DFT results

DD-PBE0 on HSE06 geometries predicts that N on O's site next to Sc on Hf's site in monoclinic HfO2 [P21/c] (charge -1, spin 1/2, on the O site with 4 Hf at a mean 2.20 Å, about C1 symmetry, nucleus: O with 4 Hf at 2.12 to 2.29 Å, 2.61 Å from the atom with the most spin) (remark: this charge is never the stable one; the sign means little, as η is near 1) has a ¹⁷O quadrupole coupling constant of -0.70 MHz.

r2SCAN on HSE06 geometries gives the (Al_Si–Sn_Si) defect complex in α-quartz silicon(IV) oxide [P3221, #154] (charge +1, spin 1, about C1 symmetry, nucleus: O with 1 Al at 1.81 Å and 1 Sn at 2.05 Å, with the most spin) (remark: HSE06, which gave the structure, may spread the hole too far) a ¹⁷O quadrupole coupling constant of -11.9 MHz and a spin density integrated over the atom's Voronoi cell of 0.780 electrons.

r2SCAN on HSE06 geometries gives the (Li_Ga–H_i) defect complex in beta-gallium sesquioxide (charge 0, spin 1/2, on the Ga site with 4 O at a mean 1.84 Å, about C1 symmetry, nucleus: O with 3 Ga at 1.85 to 2.00 Å, 2.5 Å from the atom with the most spin) a ¹⁷O quadrupole coupling constant of 2.55 MHz and a spin density integrated over the atom's Voronoi cell of 0.170 electrons.

DD-PBE0 on HSE06 geometries predicts that Os on Ti's site in rutile TiO2 [P42/mnm] (charge +1, spin 3/2, about D2h symmetry, nucleus: O with 3 Ti at 1.89 to 2.01 Å, 4.61 Å from the atom with the most spin, mean of 4 alike) (remark: the sign means little, as η is near 1) has a ¹⁷O quadrupole coupling constant of 1.44 MHz.